| Compound | Symmetry | System | Method | Remark | Result | expt. |
|---|---|---|---|---|---|---|
| Fe (iron) | #225 | (111)-oriented surface, 7.9 Å film | MEAM (force field) | - | γ_surf 2.09 J m⁻² | Fe (δ, Im-3m): mean surface energy 1.91 J/m² (at melting point, in argon, zero creep) |
| orthorhombic zinc germanium nitride(010) surface | #33 | 16.0 Å film | HSE06 | - | ionisation energy 6.85 eV | - |
| Cd4SnS3Te2 | #8 | V_Cd⁰ (site 4 of 4), 30-atom cell, from the pure elements | r²SCAN | - | defect formation energy 0.70 eV | - |
| C15 TaV2 | Fd-3m | Zn substituting for V, 1 in 16 | PET-OMAD-S (machine-learned potential) | - | ΔE_sub 0.32 eV | - |
| Cs2TaBr2Cl2I2 | #69 | - | r²SCAN-L | doubtful: a missing or small moment may come from starting with too little spin, or none | density of states N(E) averaged over approximately EF ± 0.4 eV 0.749 states/eV per atom | - |
| Mg2Si | Fm-3m | (311) surface, 17.2 Å film | LDA | - | electron affinity χ 3.51 eV | - |
| Pb4S3Te | Cm | Sb substituting for Pb (site 2 of 3), 25% Sb | r²SCAN+rVV10 | - | calculated widest gap in the density of states around EF 0.430 eV; calculated electronic gap between occupied and empty levels 0.000 eV | - |
| CaMgSn6 intermetallic | #123 | Y_Ca, 1 in 4 | r²SCAN | - | density of states N(E) averaged over approximately EF ± 0.4 eV 0.440 states/eV per atom | - |
| K2CdSn intermetallic | #63 | As_Sn, 1 in 8 | r²SCAN | - | a 10.79 Å; cell length b 8.635 Å; lattice parameter c 6.338 Å; average distance from the impurity site to the 2 nearest atoms 2.651 Å; change in average atomic volume -2.638 % | - |
| Pt3Ag | I4/mmm | Pb substituting for Ag, 11.1% Pb | r²SCAN | - | a 3.987 Å; lattice parameter c 7.958 Å; average distance from the impurity site to the 12 nearest atoms 2.851 Å; change in average atomic volume 1.105 % | - |
| Cd2OS | Cm | - | HSE06 | - | calculated widest gap in the density of states around EF 1.141 eV; calculated electronic gap between occupied and empty levels 1.141 eV | - |
| WRuNi2 | I-4m2 | Fe substituting for Ru, 1 in 8 | r²SCAN+rVV10 | - | density of states N(E) averaged over approximately EF ± 0.4 eV 0.896 states/eV per atom; spin polarization ratio near the Fermi energy -7.56 %; total spin moment ms of the cell 2.586 μB; largest atomic spin magnetic moment 2.589 μB | - |
| AlZrTaO6 | P42nm | (100) surface, 7.0 Å film | PBEsol | - | γ_surf 1.29 J m⁻² | - |
| LaCeNi2Bi2 | P-4m2 | - | PBEsol | - | atomic volume 23.6 Å^3/atom | - |
| ScNiZn4 | Pmma | Mn substituting for Sc, 1 in 4 | SevenNet-l3i5 (machine-learned potential) | - | ΔE_sub 1.86 eV | - |
| TiRhCoSn | F-43m | (110) surface, 8.7 Å film | PBEsol | not the ground state | mean distance to the closest neighbouring atom 2.487 Å; slab thickness between the outermost nuclei 7.022 Å; minimum atomic pair distance r_min 2.352 Å | - |